Formula, Symmetry, System, Theory, Remark, Result
orthorhombic Pd2InP, "Pmn21, no. 31", -, LDA, doubtful: it includes the strain energy of another functional's geometry, formation energy from the elements -0.47 eV/atom
Hf2ZrTiN4, Cm, +1.6% biaxial strain in the (001) plane, PBE, -, lattice constant a 10.69 Å; unit-cell parameter b 3.232 Å; lattice constant c 5.459 Å; theoretical density 9.865 g/cc; avg. NN distance rNN 2.222 Å; distance from zirconium to the closest atom in its first coordination shell 2.238 Å
rhombohedral PtNiCu3, "R3m, no. 160", "+3% equibiaxial strain in (0001), other strain components zero", EAM (force field), -, strain energy per atom 19.98 meV per atom; average in-plane stress (tensile positive) 8.056 GPa
tetragonal molybdenum monoarsenide, "I41md, no. 109", -, PET-OMAD-S (machine-learned potential), -, c44 66.48 GPa
orthorhombic ordered CrP0.5As0.5, "Pmn21, no. 31", uniaxial strain ε = +1% along [010], PBE, -, spin polarization near EF 33.97 %; maximum atom-resolved spin moment 0.899 Bohr magnetons; strain energy per atom 0.486 meV per atom; uniaxial stress σ (positive in tension) 1.676 GPa
cubic Cs2TlNiF6, "Fm-3m, no. 225", -, PBE, -, atomic volume 18.9 Å³/atom
hexagonal MoWS2Se2, "P-6m2, no. 187", (0001) plane strained biaxially by -0.75%, PBE+D3(BJ), -, harmonic mean of the directional hole effective masses 0.796 mₑ; strain energy per atom 1.833 meV per atom; average in-plane stress (tensile positive) -2.010 GPa
Ge2SSe, Pm, -, rVV10, -, formation energy from the elements -0.34 eV/atom